First-principles data

| compound | symmetry | theory | local magnetic moment on Ce [Bohr magnetons] |
|---|---|---|---|
| CeHfF$_7$ | P2$_1$, no. 4 | r2SCAN+U | 0.94 |